Calculations on In₄AsP₃S₄ in Cm, #8 with DFT-HSE06 (remark: doubtful: it includes the strain energy of another functional's geometry) yield a mixing energy relative to InAsS and InPS in the P21/m structure of -3.074 meV/atom.